Calculated properties

r²SCAN on HSE06 geometries run on 3C-silicon carbide, iron dopant on a silicon site (Fe_Si), 3C, +2 charge state, spin-1, nearly tetrahedral (T_d) symmetry (remark: may be spin-contaminated) finished: total spin-up minus spin-down population of the C atoms = -0.47 electrons, total spin-up minus spin-down population of the Fe atoms = 2.29 electrons, total spin-up minus spin-down population of the Si atoms = 0.17 electrons